- bare (110) face of molybdenum, reaction Hf(OtBu)4 → C16H35HfO4* + H* (by C-H scission; Hf(OtBu)4 = tetrakis(tert-butoxo)hafnium), lateral cell area: 1.54 nm²: r2SCAN+rVV10 (remark: not checked against measurements) final-state energy with products adsorbed, relative to reactants at infinite separation -3.57 eV
- a-TiO$_2$ with a surface OH coverage of 4.1 per nm², reaction [C6H6N]* + TiCl4 → Cl* + [C6H6N]TiCl3 at a full inhibitor layer of aniline (bound by aniline + OH* → C6H6N* + H2O; 2.7 per nm²), lateral cell area: 1.46 nm²: optB88-vdW//r2SCAN+rVV10 (remark: not checked against measurements; one patch of a glass that a learned potential made) reaction energy to the fully separated products, referenced to the separated reactants 0.23 eV